* monoclinic Pb5Bi17O23(PO4)5 [Cm]: r2SCAN shifted to the HSE06 gap direct-transition absorption onset at α = 1 × 10⁴ cm⁻¹ 4.12 eV, theoretical absorption onset relative to the band gap 0.43 eV, direct-transition absorption onset at α = 10 × 10⁴ cm⁻¹ 4.44 eV, direct-transition absorption coefficient α(589 nm) 0.00 per μm, limiting efficiency of a 0.5-micrometre-thick solar cell based on the direct absorption spectrum 0.0 %
* orthorhombic Sc5MnIr6 [Immm]: r2SCAN stiffness coefficient c44 95.7 GPa, stiffness coefficient c55 66.3 GPa, stiffness coefficient c66 95.1 GPa
* monoclinic Ba3Pt2As4 [C2/m]: r2SCAN+rVV10 formation energy -1.10 eV per atom
* V3Rh3Ir2 [Immm]: r2SCAN imaginary part of the dielectric constant due to interband transitions at 3 eV 28, imaginary part of the dielectric constant due to interband transitions at 5 eV 8.1
* triclinic C10H10O4S2 [P-1]: r2SCAN+rVV10 electric field gradient Vzz at S -24.4 ×10²¹ V/m², quadrupole asymmetry parameter for sulfur 0.74, abs(CQ) for S 40.9 MHz, max. NQR freq. (S) 22.2 MHz
* tetragonal Mn2Fe5AlB2 [P4/mbm]: r2SCAN Mn local moment 3.57 μB
* hexagonal Ba3Sr3Sb4As2 [P-62m]: r2SCAN+rVV10 average Bader volume of Ba 30.4 Å³, average Bader volume of Sr 23.1 Å³, average Bader volume of Sb 51.2 Å³, average Bader volume of As 44.0 Å³
* La2Fe2Sn2C [C2/m]: r2SCAN Drude plasma energy ħΩ_p 0.84 eV, rms electron group velocity at EF 2.06 ×10⁵ m/s, ρ0 × λ 173 ×10⁻¹⁶ Ω m², smallest principal plasma frequency 0.68 eV, maximum plasma frequency 0.98 eV, product of bulk resistivity and mean free path (ρ0λ) along the optimal axis 138 ×10⁻¹⁶ Ω m²
* orthorhombic Ba3Sr4In4 [Immm]: r2SCAN density of states at the Fermi level 0.79 per eV per atom
* cubic MgTiIrGa [F-43m]: r2SCAN imaginary part of the dielectric constant due to interband transitions at 0.5 eV 0.79, imaginary part of the dielectric constant due to interband transitions at 0.75 eV 21, imaginary part of the dielectric constant due to interband transitions at 1 eV 28, imaginary part of the dielectric constant due to interband transitions at 1.25 eV 46, imaginary part of the dielectric constant due to interband transitions at 1.5 eV 53, imaginary part of the dielectric constant due to interband transitions at 2 eV 20
* Ba3PbCl4F4 [P4mm]: r2SCAN Ba 5p orbital occupancy per atom 6.0, band center ε_5p − E_VBM of occupied Ba states -9.89 eV, Pb 6s orbital occupancy per atom 1.9, band center ε_6s − E_VBM of occupied Pb states -5.09 eV, Pb 6p orbital occupancy per atom 0.8, band center ε_6p − E_VBM of occupied Pb states -2.50 eV
* hexagonal BaHfSe3 [P6_3/mmc]: r2SCAN+rVV10 Hf–Se nearest-neighbor distance 2.65 Å, Ba–Se nearest-neighbor distance 3.58 Å